DFT results

Calculations on ThRu₃Si₂ (space group P6/mmm) (wavelength: 633, thickness: 10) with GGA-PBE yield a mean absorption of a small sphere in water from 700 to 1350 nm of 4.5 μm² per μm³ and a mean ε2 of the transitions between bands from 800 to 2500 nm of 33.9.
With r²SCAN, we obtain for ScRh₄Ir (space group C2/m) a mean absorption of a small sphere in water from 700 to 1350 nm of 2.1 μm² per μm³ and a mean absorption of a small sphere in water from 400 to 700 nm of 11.4 μm² per μm³.
With r²SCAN, we obtain for Pd3Si (space group R-3c) a mean absorption of a small sphere in water from 700 to 1350 nm of 4.1 μm² per μm³ and a mean absorption of a small sphere in water from 400 to 700 nm of 17.2 μm² per μm³.
Calculations on AuSb₆ (space group R3̄) with r²SCAN yield a mean absorption of a small sphere in water from 700 to 1350 nm of 0.9 μm² per μm³ and a mean absorption of a small sphere in water from 400 to 700 nm of 4.5 μm² per μm³.
Calculations on Y₂C₂I (space group C2/m) with r²SCAN+rVV10 yield a mean absorption of a small sphere in water from 700 to 1350 nm of 9.2 μm² per μm³ and a mean absorption of a small sphere in water from 400 to 700 nm of 23.8 μm² per μm³.
With r²SCAN+rVV10, we obtain for PtSeI (space group P4₂/mmc) a mean absorption of a small sphere in water from 700 to 1350 nm of 1.1 μm² per μm³ and a mean absorption of a small sphere in water from 400 to 700 nm of 24.6 μm² per μm³.
Calculations on MoNiSi (space group Pnma) with r²SCAN yield a mean absorption of a small sphere in water from 700 to 1350 nm of 4.6 μm² per μm³ and a mean absorption of a small sphere in water from 400 to 700 nm of 12.8 μm² per μm³.
With r²SCAN+rVV10, we obtain for YCoC (space group P4₂/mmc) a mean absorption of a small sphere in water from 700 to 1350 nm of 5.1 μm² per μm³ and a mean absorption of a small sphere in water from 400 to 700 nm of 16.5 μm² per μm³.
With r²SCAN, we obtain for Sc6Rh4Sn (space group P-6m2) a mean absorption of a small sphere in water from 700 to 1350 nm of 6.3 μm² per μm³ and a mean absorption of a small sphere in water from 400 to 700 nm of 12.3 μm² per μm³.
With r²SCAN, we obtain for Sr₃Ni₆Zn₂Ge (space group P3̄m1) a mean absorption of a small sphere in water from 700 to 1350 nm of 7.3 μm² per μm³ and a mean absorption of a small sphere in water from 400 to 700 nm of 21.9 μm² per μm³.
With r²SCAN, we obtain for AcNiSn3 (space group Cmmm) a mean absorption of a small sphere in water from 700 to 1350 nm of 4.8 μm² per μm³ and a mean absorption of a small sphere in water from 400 to 700 nm of 14.6 μm² per μm³.
Calculations on TiCrRe₂ (space group Fm3̄m) (wavelength: 633, thickness: 10) with GGA-PBE yield a mean absorption of a small sphere in water from 700 to 1350 nm of 3.2 μm² per μm³ and a mean ε2 of the transitions between bands from 800 to 2500 nm of 83.4.
Calculations on Zr3Ru2Pd (space group P-3m1) (wavelength: 633, thickness: 10) with GGA-PBE yield a mean absorption of a small sphere in water from 700 to 1350 nm of 5.3 μm² per μm³ and a mean ε2 of the transitions between bands from 800 to 2500 nm of 47.2.
Calculations on Mg₃NiPd₂Sn₃ (space group I4̄m2) with r²SCAN yield a mean absorption of a small sphere in water from 700 to 1350 nm of 2.6 μm² per μm³ and a mean absorption of a small sphere in water from 400 to 700 nm of 35.2 μm² per μm³.
With r²SCAN, we obtain for CaGaSn (space group P6₃/mmc) a mean absorption of a small sphere in water from 700 to 1350 nm of 1.5 μm² per μm³ and a mean absorption of a small sphere in water from 400 to 700 nm of 10.5 μm² per μm³.
With GGA-PBEsol, we obtain for PdGe₂ (space group Pnnm) (wavelength: 633, thickness: 10) a mean absorption of a small sphere in water from 700 to 1350 nm of 5.0 μm² per μm³ and a mean ε2 of the transitions between bands from 800 to 2500 nm of 27.1.
Calculations on YRhSi (space group Pnma) with r²SCAN yield a mean absorption of a small sphere in water from 700 to 1350 nm of 6.7 μm² per μm³ and a mean absorption of a small sphere in water from 400 to 700 nm of 15.1 μm² per μm³.
Calculations on InSb₃Te₂ (space group P3̄m1) with r²SCAN+rVV10 yield a mean absorption of a small sphere in water from 700 to 1350 nm of 1.9 μm² per μm³ and a mean absorption of a small sphere in water from 400 to 700 nm of 6.3 μm² per μm³.
Calculations on Sr₂Ru₂Ge (space group Immm) with r²SCAN yield a mean absorption of a small sphere in water from 700 to 1350 nm of 4.1 μm² per μm³ and a mean absorption of a small sphere in water from 400 to 700 nm of 17.3 μm² per μm³.
Calculations on Mg₂HfRu₂ (space group I4/mmm) with r²SCAN yield a mean absorption of a small sphere in water from 700 to 1350 nm of 7.1 μm² per μm³ and a mean absorption of a small sphere in water from 400 to 700 nm of 16.6 μm² per μm³.
With r²SCAN+rVV10, we obtain for NiSbTe (space group P3m1) a mean absorption of a small sphere in water from 700 to 1350 nm of 4.6 μm² per μm³ and a mean absorption of a small sphere in water from 400 to 700 nm of 15.1 μm² per μm³.
With r²SCAN+rVV10, we obtain for SnSb (space group R3m) a mean absorption of a small sphere in water from 700 to 1350 nm of 1.3 μm² per μm³ and a mean absorption of a small sphere in water from 400 to 700 nm of 5.1 μm² per μm³.
With r²SCAN+rVV10, we obtain for MgZrOs₂ (space group Fm3̄m) a mean absorption of a small sphere in water from 700 to 1350 nm of 4.6 μm² per μm³ and a mean absorption of a small sphere in water from 400 to 700 nm of 15.6 μm² per μm³.
Calculations on Y₂Ru₂Ge (space group Immm) with r²SCAN yield a mean absorption of a small sphere in water from 700 to 1350 nm of 5.5 μm² per μm³ and a mean absorption of a small sphere in water from 400 to 700 nm of 13.9 μm² per μm³.